When the reaction Si-CH3 + CH3OH → Si-OCH3 + CH4 of one molecule with one Si-CH3 bond in Si30C10O55H30 model of organosilicate glass (SiCOH) with a methyl-to-silicon ratio of 1:3 (after reaction at one Si–C bond (1.84 Å) chosen for its low-lying transition state, where the attacked Si had 3 O and 1 C neighbors and the leaving C had 3 H and 1 Si, at 110°, 111° and 112° to the bond) is calculated with r²SCAN+rVV10 (remark: the glass is a bond-switching model), the distance from the attacked Si to the molecule's O is 1.62 Å.